DFT results

SnGeO4 [I41md]
functional: HSE06
energy of mixing from GeO2 and SnO2 in the P42/mnm structure: 49.48 meV/atom